Computed values

With optB88-vdW//rev-vdW-DF2, we obtain for the reaction Ru(EtCp)2* → Ru(cyclo[C(CH2CH3)CCHCHCH])(EtCp)* + H* on Ru(10-15) precovered with 5.9 CO per nm² (1.69 nm² cell) (remark: the same calculation in rev-vdW-DF2 missed its lab check on clean surfaces' barriers; the barrier may be too low, as DFT didn't follow the whole path) a change in apparent activation energy relative to the clean surface, both measured from the gas phase of -0.39 eV. With rev-vdW-DF2, we obtain for the reaction MoCp2Cl2* + Si* → MoCp2Cl* + SiCl* on Mo(110) precovered with 11.4 Si per nm² (1.75 nm² cell) (remark: this method missed its lab check on clean surfaces' barriers; the clean surface was searched harder than the layer; it binds differently on the clean surface; the clean surface's cell may differ in width) a change in apparent activation energy relative to the clean surface, both measured from the gas phase of 1.88 eV. Calculations on the reaction MoF* → Mo* + F* on Si-terminated Mo3Si(110) precovered with 5.9 F per nm² (1.35 nm² cell) with rev-vdW-DF2 (remark: this method missed its lab check on clean surfaces' barriers; the barrier may be too high, as the path starts above the reactants' lowest state; the layer rearranges into a higher form than its reference, and a lower one may exist) yield a change in apparent activation energy relative to the clean surface, both measured from the gas phase of 0.78 eV. Calculations on the reaction Ti(CH3)Cl3* → Ti(CH3)Cl2* + Cl* on Si-terminated C54-TiSi2(111) precovered with 3.7 N(CH3)2 per nm² (1.36 nm² cell) with rev-vdW-DF2 (remark: this method missed its lab check on clean surfaces' barriers; the barrier may be far too high, as the path may not begin at the reactant's lowest pose; the saddle has no imaginary mode on a rigid slab; the surface itself rearranges; the layer rearranges into a higher form than its reference, and a lower one may exist; it binds differently on the clean surface) yield a change in apparent activation energy relative to the clean surface, both measured from the gas phase of 1.07 eV. Calculations on the reaction RuCp2* → Ru(Cp)* + (Cp)* on Al-terminated RuAl(100) precovered with 14.9 Al per nm² (1.61 nm² cell) with optB88-vdW//rev-vdW-DF2 (remark: the same calculation in rev-vdW-DF2 missed its lab check on clean surfaces' barriers; the layer is metastable; DFT didn't follow the whole path; it binds differently on the clean surface; the clean surface's value is doubtful) yield a change in apparent activation energy relative to the clean surface, both measured from the gas phase of -1.77 eV. Calculations on SiH3Cl* dissociation into SiH3* and Cl* on the Si-terminated (112) surface of tetragonal WSi2 with 6.4 preadsorbed Br atoms per nm² (1.24 nm² cell) with r2SCAN+rVV10//rev-vdW-DF2 (remark: the same calculation in rev-vdW-DF2 missed its lab check on clean surfaces' barriers; the layer has a lower arrangement that the search missed; the surface itself rearranges; the layer rearranges into a higher form than its reference, and a lower one may exist; it binds differently on the clean surface) yield a change in apparent activation energy relative to the clean surface, both measured from the gas phase of 1.47 eV. With rev-vdW-DF2, we obtain for SiH2Cl2* → SiH2Cl* + Cl* on the Si-terminated NiSi2(111) surface with 1.7 PF3/nm² preadsorbed (1.15 nm² cell) (remark: this method missed its lab check on clean surfaces' barriers; only an estimate, as no saddle converged) a change in apparent activation energy relative to the clean surface, both measured from the gas phase of -0.12 eV. Calculations on the surface reaction Ir(CH2CHCH2)3(ads) → Ir(CH2CHCH2)2(ads) + CH2CHCH2(ads) on CH3C-covered Ir(111) (3.7 CH3C per nm²) (1.61 nm² cell) with RPBE//rev-vdW-DF2 (remark: it binds differently on the clean surface; the clean surface's cell may differ in width; the clean surface's value is doubtful) yield a change in apparent activation energy relative to the clean surface, both measured from the gas phase of 1.22 eV. With r2SCAN+rVV10//rev-vdW-DF2, we obtain for the reaction Ni(CH2CHCH2)(Cp)* → Ni(cyclo[CCHCHCHCH])(CH2CHCH2)* + H* on Ni/Si-terminated NiSi(111) precovered with 2.6 Si per nm² (1.16 nm² cell) (remark: the same calculation in rev-vdW-DF2 missed its lab check on clean surfaces' barriers; it binds differently on the clean surface) a change in apparent activation energy relative to the clean surface, both measured from the gas phase of 0.37 eV. With r2SCAN+rVV10//rev-vdW-DF2, we obtain for the surface step Rh(acac)(CO)2* → Rh(CO)2* + acac* on the rhodium (111) surface predosed with 15.9 Zn per nm² (1.57 nm² cell, acac: acetylacetonate) (remark: the same calculation in rev-vdW-DF2 missed its lab check on clean surfaces' barriers; the saddle is mainly another motion than the bond's breaking; the slab's lower magnetic state isn't used; it binds differently on the clean surface) a change in apparent activation energy relative to the clean surface, both measured from the gas phase of 1.89 eV. With rev-vdW-DF2, we obtain for the splitting of surface-bound Al(CH3)2Cl into surface-bound Al(CH3)2 and Cl on the Al/Co-terminated (110) face of CoAl already carrying 6.6 CO adsorbates per square nanometer (0.91 nm² cell) (remark: this method missed its lab check on clean surfaces' barriers; it binds differently on the clean surface; the clean surface's value is doubtful) a change in apparent activation energy relative to the clean surface, both measured from the gas phase of 1.16 eV. With optB88-vdW//rev-vdW-DF2, we obtain for hydrogen transfer to the surface (SiH2Cl2* → SiHCl2* + H*) on Si-terminated TaSi2(10-12) with an initial Si adatom density of 11.8 nm⁻² (1.53 nm² cell) (remark: the same calculation in rev-vdW-DF2 missed its lab check on clean surfaces' barriers; it binds differently on the clean surface) a change in apparent activation energy relative to the clean surface, both measured from the gas phase of 0.91 eV.